DFT results

- orthorhombic ZrGe (010) (Cmcm, no. 63), 15.1 Å slab: PET-MAD-S 1.6 (machine-learned potential) γ_surf 1.29 J/m2
- SnTe5 (P2/m), (100) surface, 21.9 Å film: optPBE-vdW (remark: doubtful: it includes the strain energy of another functional's geometry) γ_surf 0.39 J/m2
- cubic LiNbIrAl (110) (F-43m, no. 216), 10.8 Å slab: r2SCAN+SOC γ_surf 2.33 J/m2
- monoclinic Cd2Hg2ZnS5 (010) (Cm, no. 8), 4.1 Å slab: SOGGA (remark: doubtful: it includes the strain energy of another functional's geometry) γ_surf 0.28 J/m2
- tetragonal Zr2TiO6 (101) (P42/mnm, no. 136), 8.5 Å slab: OFR2 (remark: doubtful: it includes the strain energy of another functional's geometry) γ_surf 1.15 J/m2
- C54 TiGe2 (110) (Fddd, no. 70), 4.3 Å slab: HSE06 (remark: doubtful: it includes the strain energy of another functional's geometry) γ_surf 1.50 J/m2
- rhombohedral ordered Ba0.5Sr0.5Cl2 (11-20) (R-3m, no. 166), 10.0 Å slab: BLYP (remark: doubtful: it includes the strain energy of another functional's geometry) γ_surf 0.18 J/m2
- tetragonal Sr4Ag (001) (I4/m, no. 87), 4.0 Å slab: r2SCAN+D3(BJ) γ_surf 0.52 J/m2